{"formula": "monoclinic La₄OsBr₄", "sg": "C2/c, No. 15", "xc": "r2SCAN", "formation energy per atom [eV/atom]": -1.50}
{"formula": "tetragonal NaCdP", "sg": "P4/nmm, No. 129", "xc": "r2SCAN+rVV10", "formation energy per atom [eV/atom]": -0.40}
{"formula": "monoclinic MgAlSiN₃", "sg": "P2₁, No. 4", "xc": "PBEsol", "formation energy per atom [eV/atom]": -1.34}
{"formula": "orthorhombic iodine", "sg": "Cmcm, No. 63", "xc": "r2SCAN+rVV10", "formation energy per atom [eV/atom]": -0.02}
{"formula": "trigonal ordered Hg₁.₅Cd₁.₅SbBr₃", "sg": "P3̄m1, No. 164", "xc": "r2SCAN+rVV10", "formation energy per atom [eV/atom]": -0.63}
{"formula": "tetragonal thorium oxytelluride", "sg": "P4/nmm, No. 129", "xc": "r2SCAN+rVV10", "formation energy per atom [eV/atom]": -2.93}
{"formula": "cubic KLiTe", "sg": "F4̄3m, No. 216", "xc": "r2SCAN+rVV10", "formation energy per atom [eV/atom]": -1.08}
{"formula": "hexagonal LaYPt₂Si₂", "sg": "P6̄m2, No. 187", "xc": "r2SCAN", "formation energy per atom [eV/atom]": -1.24}
{"formula": "orthorhombic ordered Sn₀.₅Ge₀.₅I₂", "sg": "Pmm2, No. 25", "xc": "rev-vdW-DF2", "formation energy per atom [eV/atom]": -0.39}
{"formula": "Zn2Si2As3P", "sg": "Fmm2", "xc": "r2SCAN+D4", "formation energy per atom [eV/atom]": -0.26}
{"formula": "K2Ti3O7", "sg": "Aem2", "xc": "r2SCAN+rVV10", "formation energy per atom [eV/atom]": -2.95}
{"formula": "orthorhombic lithium molybdenum selenide", "sg": "Imma, No. 74", "xc": "r2SCAN+rVV10", "formation energy per atom [eV/atom]": -0.68}